| Compound | Symmetry | System | Method | Remark | Result |
|---|---|---|---|---|---|
| CHC(C)CC(ads) on RuAl(110) with Al/Ru termination | - | - | rev-vdW-DF2 | - | net QTAIM charge on the adsorbate -2.23 e; adsorption-induced work function change at a coverage of one adsorbate per 1.01 nm² 0.15 eV; highest-frequency harmonic mode of the adsorbate 2976 cm-1 |
| amorphous Ga-Zn mixed oxide with a molar Ga-to-Zn ratio of 1:1 | - | O atom (bonded to 4 Zn at 1.89 to 2.03 Å), pristine structure from quench run 3 | HSE06 on r2SCAN geometries | such values missed their lab check; a learned potential made the glass | nuclear quadrupole coupling constant C_Q of ¹⁷O -1.49 MHz |
| amorphous Ga-Zn mixed oxide with a molar Ga-to-Zn ratio of 1:5 | - | O atom (neighbours Zn at 1.90 Å (which has 4 O), Zn at 1.94 Å (4 O), Zn at 1.95 Å (4 O), Zn at 1.99 Å (4 O)), pristine structure from quench run 7 | HSE06 ΔSCF on r2SCAN geometries | not checked against measurements; a learned potential made the glass | E_B(O 1s) − ⟨E_B(O 1s, defect-free film)⟩ -0.44 eV |
| SiC | P63mc, no. 186 | interstitial O at the C core of the vacancy-type Frank partial dislocation, polytype 4H, Burgers vector b = 1/4[0001], line sense ⟨11-20⟩, fault lying in (0001), best core structure located, defects 12.3 Å apart along the core | r²SCAN | - | d_NN(O), bulk, q = 0 1.41 angstrom; Löwdin charge of O in the bulk, charge state 0 -0.57 e; relaxation volume in the bulk, charge state 0 10.0 Å^3 |
| HCOOH adsorbed on Pt(111) | - | - | detailed balance with unit sticking on optB88-vdW//rev-vdW-DF2 | the same calculation in rev-vdW-DF2 missed its lab check on binding energies | log10 of the rate constant for desorption in s⁻¹ at 200 °C 9.9; log10 of the rate constant for desorption in s⁻¹ at 300 °C 11.0; log10 of the rate constant for desorption in s⁻¹ at 400 °C 11.7 |
| the aqueous cleavage of the W-O bond of WO2(OH)-OWO2OH (a cluster model of WO3) by acid hydrolysis with H3O⁺ | - | 6 further explicit waters, etchant at 1 mol/L, hydrolysis | ωB97M-V/C-PCM//B3LYP-D4 | this method missed its lab check; includes the metal's uptake of water; the metal may hold too few waters; forms with a further bridge, which can be much lower, were left out | Gibbs free energy of the reactant complex relative to the separated reactants at 25 °C -91.4 kJ/mol; free energy change from the separate reactants to the W-O bond-breaking transition state at 25 °C -27.2 kJ/mol; relative Gibbs energy of the post-reaction complex (25 °C, separated reactants as zero) -54.5 kJ/mol |
| monoclinic ZrO2 | - | Sc substitutional on Zr paired with an Al substitutional on Zr, charge -1, spin 1/2, about C1 symmetry, nucleus: Zr with 7 O at 2.06 to 2.31 Å, 4.01 Å from the atom with the most spin | HSE06 | this charge is never the stable one; the isotropic part lacks core polarization | Zr-91 spin-dipolar hyperfine constant A_dip (A∥ = A_iso + 2A_dip) -0.17 MHz |
| the second transition state in the aqueous cleavage of the Si-N bond of Si(OH)3-NHSi(OH)3 (a cluster model of silicon nitride) by H3PO4 | - | 3 further explicit waters, etchant at 1 mol/L, associative path; at this point: H transfer | ωB97M-V/SMD//B3LYP-D4 | - | Wiberg bond order between the central Si and the leaving N 0.45; q_IAO(central Si) 1.87 e; net atomic charge of the leaving N from IAO population analysis -0.96 e |
| polar orthorhombic Hf0.5Zr0.5O2 (space group Pca2_1) with 3.12% of the cations replaced by Y and 3.12% by P | - | stress-free, one Hf15Zr15YPO64 SQS, monodomain, 1 = long axis, 3 = polarization direction with fluorite as the nonpolar reference | HSE06 | not checked against measurements | C11 319 GPa; C22 373 GPa; C33 370 GPa; C23 132 GPa; C13 100 GPa; C12 123 GPa |
| amorphous mixed oxide of indium, gallium and zinc in the atomic proportions 1:3:6 | - | Zn atom (bonded to 4 O; 3.73 Å from the defect) at an O vacancy (charge 0; the missing O was bonded to 1 Ga and 2 Zn; nearest metals Zn at 1.3 Å, Ga at 1.6 Å, Ga at 2.8 Å, Zn at 2.9 Å and Zn at 3.4 Å) | LAK on r2SCAN geometries | such values missed their lab check; a learned potential made the glass | QCC C_Q for Zn-67 32.6 MHz |
| Pd hopping along the Rh/TiN coincidence interface (Rh(111) ∥ TiN(111), Ti-terminated) | - | coincidence-site match of 16:13 surface cells, θ = 13.9°, TiN strain -0.4%, -0.4% | RPBE | the same calculation in r2SCAN missed its lab check; an idealized interface; metastable, as the host can rebuild around the defect | segregation energy relative to the most stable site in bulk Rh (negative = favourable) -0.16 eV |
| diamond cubic Si | Fd-3m | Au on Si's site next to Te on Si's site, charge 0, spin 1/2, about Cs symmetry, nucleus: Te with 3 Si at 2.56 to 2.57 Å and 1 Au at 2.75 Å, part of the defect, 2.75 Å from the atom with the most spin | r2SCAN on HSE06 geometries | - | atomic spin population (Voronoi partitioning) 0.006 electrons |
| bare (100)-oriented germanium surface with asymmetric dimers in a primitive (2×2) pattern | - | surface Ge atom (bonded to 3 Ge, and to P of the adsorbate; 0.7 Å below the adsorbate-free surface's top heavy atom) beside intact adsorbed PH3, at a coverage of 0.78/nm² | HSE06 ΔSCF on r2SCAN+rVV10 geometries | its lab check passed, but had no case like this; a 3p hole stands in for the 3d one | E_B(Ge 3d5/2) (adsorbate-free surface E_vac = 0, calibrated to one experimental line) 34.17 eV; XPS chemical shift of Ge 3d5/2 from the substrate component 0.35 eV |
| amorphous In-Ga-Zn oxide (In:Ga:Zn = 2:1:3) | - | O atom (bonded to 1 In and 2 Zn; to 1 In and 3 Zn without the defect; 3.12 Å from the defect) at an O vacancy holding one H (charge -1; as H on metal; the missing O was bonded to 2 In and 2 Zn; nearest metals In at 1.4 Å, In at 2.3 Å, Zn at 2.4 Å, Zn at 3.1 Å and Zn at 3.1 Å) | r²SCAN | not checked against measurements; a learned potential made the glass; it may ionize in a larger cell; metals trap two of the electrons, and in HSE06 such forms are almost never as stable as charge +1; without the cell's charged background, about 0.2 eV higher per unit of positive charge; with the core hole its sign may differ | initial-state contribution to the O 1s binding energy shift from the average over O atoms in the defect-free film -0.53 eV; initial-state O 1s core-level binding energy shift relative to the same atom in the defect-free structure -0.38 eV |
| an extra Ti atom in fluorosilicate glass (SiOF) with 7% F | - | mean over cells' lowest sites | DD-PBE0 on r2SCAN geometries | not checked against measurements; the glass is a bond-switching model | transition level ε(+3/+2) measured from the VBM 2.56 eV; transition level ε(+2/+1) measured from the VBM 6.66 eV; transition level ε(+1/0) measured from the VBM 6.79 eV |
| 2H-phase MoS2 (P63/mmc) with 4.17% Fe-for-Mo substitution (dopant concentration 7.7×10²⁰ cm⁻³) | - | bulk, supercell with neutral dopants, fixed undoped r2SCAN+rVV10 lattice, Wyckoff site symmetry mm2, spin-orbit coupling omitted | LAK on r2SCAN+rVV10 geometries | not checked against measurements; another form is close in energy, and other methods may prefer it | Fe character of the CBM 7.1 %; spin splitting at the bottom of the conduction band (E_minority − E_majority) -0.074 eV |
| MoS2 | - | primary S recoil, 2H phase, one run with a 15.7 eV PKA bonded to 3 Mo atoms, 150-atom cell at 0 K, r2SCAN+rVV10 lattice constants, PKA launched ~3° off [10-10] and 65° from the vector to a bonded neighbour, aimed 1.4 Å wide of the Mo atom 3.7 Å in front | r2SCAN molecular dynamics | - | excess potential energy over the defect-free crystal at t = 38.71 fs 9.33 eV; excess potential energy over the defect-free crystal at t = 61.2 fs 12.25 eV; excess potential energy over the defect-free crystal at t = 87.09 fs 13.43 eV; excess potential energy over the defect-free crystal at t = 134.46 fs 10.81 eV; excess potential energy over the defect-free crystal at t = 198.56 fs 10.96 eV; excess potential energy over the defect-free crystal at t = 299.13 fs 11.00 eV |
| HfO2 (amorphous, 6.7 surface F per nm²) | - | F atom (bonded to Hf of the surface) of reacted HF (split into F (on Hf) and H (on O)), at a coverage of 0.84/nm² | r2SCAN ΔSCF on r2SCAN+rVV10 geometries | not checked against measurements; one small patch, and a learned potential made the glass; the surface is metastable, as it has a lower form; other products may be lower | F 1s BE shift (reference: F attached to H in HF vapor) -4.91 eV; initial-state contribution to the F 1s core-level shift relative to F bonded to H in gas-phase HF -1.35 eV; final-state contribution to the F 1s core-level shift relative to F bonded to H in gas-phase HF -3.56 eV |
| α-cristobalite SiO2(101) with 4.9 single silanols per nm² | - | band of the bend of CH bonded to two C and Hf (mixed with the C-C stretch of CH bonded to two C and Hf; the highest in wavenumber of 5 such; 4 modes per cell) at the reacting site after the step O-Hf(C5H5)2Cl* + H2O → O-Hf(C5H5)2(OH)* + HCl (earlier: HfCp2Cl2 binds at O-H and loses Cl as HCl), 1.6 nm² cell | PBEsol | not checked against measurements; another conformer than in r2SCAN+rVV10; the product may have lower forms; rough, from few k-points | sum of the two in-plane components of the infrared intensity per cell 13 km/mol |
| amorphous In-Zn mixed oxide with a molar In-to-Zn ratio of 2:1 | - | In atom (bonded to 6 O; to 5 O without the defect; 2.81 Å from the defect) at an O vacancy (charge 0; the missing O was bonded to 4 In; nearest metals In at 1.7 Å, In at 2.4 Å, In at 2.5 Å, In at 2.8 Å and Zn at 3.7 Å) | r²SCAN | not checked against measurements; a learned potential made the glass; includes a lasting rearrangement of the glass; with the core hole its sign may differ | initial-state contribution to the In 1s binding energy shift from the average over In atoms in the defect-free film 0.38 eV; initial-state In 1s core-level binding energy shift relative to the same atom in the defect-free structure 0.41 eV |
| HfB2 | P6/mmm, no. 191 | AlB2-type, uniaxial tension along [2-1-10], other stress components relaxed | PBEsol | - | σ_true at 1% tensile strain 5.67 GPa; σ_true at 2.5% tensile strain 13.6 GPa; σ_true at 5% tensile strain 25.3 GPa; σ_true at 7.5% tensile strain 35.2 GPa; σ_true at 10% tensile strain 43.5 GPa |
| bare (0001)-oriented ruthenium surface | - | Al atom (bonded to C and 2 Cl, and to 3 Ru of the surface) of intact adsorbed AlMeCl2, at a coverage of 0.99/nm² | r2SCAN+rVV10 | at best metastable, as a reacted form is lower | bond distance R(Al–C) 1.95 angstrom; Al-Cl bond length (min) 2.30 angstrom; maximum Al–Cl bond length 2.31 angstrom; smallest r(Al–Ru) to a substrate atom 2.54 angstrom; distance from Al to the farthest surface Ru atom bonded to it 2.89 angstrom; vertical distance above the highest heavy atom of the adsorbate-free surface 2.2 angstrom |
| monoclinic HfO2(001) on amorphous SiO2 | - | Si atom (bonded to 1 H at 1.46 Å and 3 O at 1.60 to 1.66 Å; bonded to the added H; 1.4 Å into the amorphous SiO2 from the interface) at interstitial H (charge -1; 1.5 Å into the amorphous SiO2 from the interface) in a stack | HSE06 | one small model of the interface; atoms move off their sites | q_IAO(Si) in the ground state 1.55 e |
| reaction Rh(acac)(cod)* + H* → Rh(cod)* + Hacac* on Rh(211) | - | Hacac: acetylacetone (enol), acac: acetylacetonate, cod: 1,5-cyclooctadiene | harmonic transition-state theory on rev-vdW-DF2 | this method missed its lab check on barriers; a lower path, on which other bonds change too, may exist; the barrier may be far too high, as the path may not begin at the reactant's lowest pose; only an estimate, as no saddle converged | log10 of the site-normalized forward rate constant in s⁻¹ at unit coverages, 200 °C 5.3; log10 of the site-normalized forward rate constant in s⁻¹ at unit coverages, 300 °C 6.8; log10 of the site-normalized forward rate constant in s⁻¹ at unit coverages, 400 °C 7.9; lg(k_rev/s⁻¹) at 300 °C, site-normalised, unit coverages 3.0 |
| decomposition of SiF2* into SiF* and F* over the Mo/Si-terminated (110) facet of MoSi2 in its tetragonal phase | - | - | rev-vdW-DF2 | not checked against measurements | surface reaction energy ΔE, each adsorbate in its own cell 0.43 eV |
| cubic Y2O3 | Ia-3, no. 206 | Si substitutional on Y paired with a Ge substitutional on Y, charge +1, spin 1/2, on the Y site with 6 O at a mean 2.28 Å and the Y site with 6 O at a mean 2.28 Å, about C1 symmetry, nucleus: O with 3 Y at 2.17 to 2.24 Å, 2.59 Å from the atom with the most spin, the lower in isotropic coupling's size of 2 such | DD-PBE0 on HSE06 geometries | this charge is never the stable one | isotropic ¹⁷O hyperfine constant A_iso -40.1 MHz; ¹⁷O anisotropic HFCC A_aniso (A∥ = A_iso + 2A_aniso) -9.68 MHz; ¹⁷O quadrupole coupling constant -1.84 MHz; atomic spin population (Voronoi partitioning) 0.073 electrons |
| surface reaction MoO2F2_ads → MoO2F_ads + F_ads on Mo(110) with 10.7 × 10¹⁴ cm⁻² of preadsorbed CO | - | surface cell area 1.12 nm² | RPBE//rev-vdW-DF2 | the barrier may be too high, as the path starts above the reactants' lowest state; the layer rearranges into a higher form than its reference, and a lower one may exist | transition-state destabilization relative to the clean surface, both energies referenced to the gas (positive = less stable) 3.85 eV |
| amorphous mixed oxide of indium, gallium and zinc in the atomic proportions 1:1:2 | - | Ga atom (bonded to 4 O; 2.74 Å from the defect) at interstitial H (charge -1; as a hydroxyl; nearest metals Zn at 2.5 Å, Zn at 2.6 Å, Ga at 2.7 Å, In at 2.9 Å and Zn at 3.0 Å) | r²SCAN | such values missed their lab check; a learned potential made the glass; metals trap two of the electrons, and in HSE06 such forms are almost never as stable as charge +1; includes a lasting rearrangement of the glass | ⁷¹Ga NMR quadrupolar coupling parameter C_Q -7.8 MHz; η_Q 0.74 |
| atomic F on the Ni-terminated δ-Ni2Si(100) surface | - | cell convention b < a < c, F, 1.9 nm⁻², minimum-energy site | rev-vdW-DF2 | - | vertical offset of F above the highest atoms of the clean substrate 1.15 angstrom; nearest-neighbor F–Si distance 1.67 angstrom; Bader net atomic charge Q(F) -0.84 e |
| ZrB2 | P6/mmm, no. 191 | vacancy-mediated migration of Sc, replacing zirconium, with a zirconium-site vacancy as its partner | r²SCAN | - | Bader atomic charge of scandium in the transition-state configuration 1.47 e; m_Sc at the TS 0 μB; relaxation volume at the saddle point 1.1 Å^3; closest Sc-B contact in the saddle-point configuration 2.46 angstrom; closest Sc-Zr contact in the saddle-point configuration 2.70 angstrom |
| aqueous cleavage of the Si-O bond of Si(C(CH3)3)(CH3)2-OSiH3 (a cluster model of a silylated oxide or low-k film) by H3PO4 | - | direct mechanism with no adduct intermediate, 3 additional explicit waters, etchant concentration 1 mol/L | LC-ωPBE-D3(BJ)/SMD//B3LYP-D4 | this method missed its lab check; the change with temperature is unreliable | log10 of the Eyring rate constant per bond (s⁻¹) at 80 °C and 1 M etchant -8.2; log10 of the Eyring rate constant per bond (s⁻¹) at 160 °C and 1 M etchant -6.0 |
| pre-reaction complex of the gas-phase protolysis HfCl3F + HF → HfCl2F2 + HCl | - | 2S+1 = 1 | ωB97M-V//ωB97X-D3(BJ) | not checked against measurements | ΔH(298 K) relative to separated reactants -33.0 kJ/mol |